DFT results

Tl2BaSnSe4 (I-42m)
functional: r2SCAN+rVV10
formation enthalpy: -1.0 eV per atom